Simulation summary

Formula  System  Method  Remark  Length of the shortest tungsten–tungsten bond [Å]  d_max(W–W) [Å]  W–F bond length to the adsorbate [Å]
clean (110) surface of tungsten  surface W atom (bonded to 10 W, and to F of the adsorbate; level with the adsorbate-free surface's top heavy atom; one of 4 alike) beside the adsorbed product of the step MoF6 → MoF5* + F*, θ = 0.88 nm⁻²  r²SCAN+rVV10  the product may have lower forms  2.70  3.31  2.09